Calculated properties

| Crystal | Symmetry | Method | Remark | Formation energy referenced to the C2/m phases of Rb2BaCd2Se4 and Rb2BaCd2S4 [meV per atom] |
|---|---|---|---|---|
| Rb2BaCd2Se2S2 | Cm, No. 8 | HSE06 | - | 1.994 |
| Rb2BaCd2SeS3 | Cm, No. 8 | AM05 | doubtful: it includes the strain energy of another functional's geometry | 6.356 |